formula; system; method; ∠(Cl–Y–Cl)_max [deg]
gaseous YCl3(C2H4); name: trichloro(ethylene)yttrium; ωB97X-D3(BJ); 119
gaseous YCl3(CO)⁻; doublet, anion of: carbonyltrichloroyttrium; ωB97X-D3(BJ); 113